Crystal & Symmetry & Case & Method & Separation between the phosphorus atom and each of its 3 nearest aluminum atoms [Å] & Force constant k of the P–Al stretch (3 nearest Al atoms) [eV/Å²] & P–Al distance (4th nearest Al atom) [Å] & Spring constant along the line from phosphorus to the 4th closest aluminum atom [eV/Å²] \\
\hline
wurtzite AlN & P63mc & P on N's site, neutral & DFT (PBEsol) & 2.17 & 13.9 & 2.22 & 10.9 \\